Task: estimate the r2SCAN+rVV10 result for initially bare β-Si3N4(10-10), after replacing 1.5 N per nm² by 3 F each (1.32 nm² cell) (remark: a rebuilt layer, which a real surface needn't reach).
Answer: avg. Bader partial charge prior to modification, surface Si binding 1 added F 3.15 e, mean Bader charge of surface Si bonded to 1 added F, after modification 3.25 e, mean Si–N back-bond length before modification, for back bonds that stay intact, surface Si bonded to 1 of the added F 1.727 angstrom and average backbond length to N after the modification for surface Si bound to 1 of the added F (intact backbonds only) 1.710 angstrom

Task: estimate the TASK on r2SCAN geometries result for InGaZnO4 (R3m) with Sn on 11.1% of the Zn sites (1.4×10²¹ cm⁻³) (crystal with Ga and Zn in separate layers, periodic array of neutral dopants, at the undoped r2SCAN lattice, no spin-orbit coupling) (remark: not checked against measurements; the conduction band edge is ill-defined).
Answer: conduction band edge shift ΔE$_{c}$ on doping (lowest split level) -0.452 eV, spectral weight carried by the lowest level arising from the conduction-band-edge splitting 84 %, shift of the second-lowest split CBM level upon doping 1.348 eV and spectral weight of the first excited sublevel of the split conduction band minimum (CBM) 15 %

Q: What does harmonic transition-state theory on r2SCAN+rVV10//rev-vdW-DF2 give for the reaction SiCH2CHCH2* → CH2CHCH2* + Si* on Si-terminated IrSi(011) (axes b < a < c) (remark: the same calculation in rev-vdW-DF2 missed its lab check on barriers; only an estimate, as no saddle converged)?
A: The log10 of the forward rate constant in s⁻¹ at 200 °C is 8.8, the log10 of the forward rate constant in s⁻¹ at 300 °C is 9.8, the log10 of the forward rate constant in s⁻¹ at 400 °C is 10.5 and the log10 k$_{b}$ (s⁻¹ per site, unit coverages) at 300 °C is 8.3.

Task: estimate the B2GP-PLYP-D3(BJ)//ωB97X-D3(BJ) result for the gas-phase dissociation RhCp(NH3) → RhCp + NH3 (remark: not checked against measurements).
Answer: dissociation energy at 0 K 1.10 eV